PET-MAD-S 1.6 (machine-learned potential) predicts that a neutral missing Ge atom (site 1 of 4) in rhombohedral ordered Sn₀.₅Ge₀.₅ [R3m] (32-atom cell, Sn-rich growth conditions) has a formation energy of 1.8 eV. SOGGA predicts that a neutral Ag antisite on the Au site (next to 1 Ag, 1 Pd and 6 Sn) in trigonal Pd₃Au₄AgSn₈ [P3̄m1] (relative to the pure elements, supercell of 48 atoms) (remark: doubtful: it includes the strain energy of another functional's geometry) has a formation energy of 0.5 eV. r2SCAN+D4+SOC gives a neutral P-on-Be antisite in Sr2BeP2 [Cmc21] (30-atom cell, from the pure elements) (remark: doubtful: it includes the strain energy of another functional's geometry) a formation energy of 1.0 eV. MACE-MPA-0 (machine-learned potential) gives a neutral missing Fe atom (8-fold site) in tetragonal Fe₃Co₄Si [I4/mmm] (relative to the pure elements, supercell of 32 atoms) a formation energy of 1.3 eV.